Crystal & Symmetry & Case & Method & Remark & m$_{e}$* [m₀] \\
\hline
SiH8 & I-4m2 & at 2 GPa & GLLB-SC & doubtful & 1.24 \\